Within transition-state theory on HSE06-D3(BJ)//r2SCAN+rVV10 with a ωB97M-V cluster correction, the etch step (*O)SiF3 + PF3(g) → *OPF2 + SiF4(g) (PF3 breaking the last Si-O back bond; once the site has reacted with 1 HF) on hydroxylated α-quartz SiO$_2$(0001) (9.7 geminal silanols/nm²) (cell area 1.44 nm²) (remark: r2SCAN+rVV10 missed its lab check on barriers) is found to have a common logarithm of the rate in s⁻¹ per empty site for crossing the barrier from the gas at 1 Torr and 25 °C of -39.8, a common logarithm of the rate in s⁻¹ per empty site for crossing the barrier from the gas at 1 Torr and 250 °C of -23.0, a common logarithm of the rate in s⁻¹ per empty site for crossing the barrier from the gas at 1 Torr and 600 °C of -13.9, a log10 of the forward rate constant (s⁻¹) at 25 °C, starting from the adsorbed reactant of -31.5 and a log10 of the forward rate constant (s⁻¹) at 250 °C, starting from the adsorbed reactant of -13.8.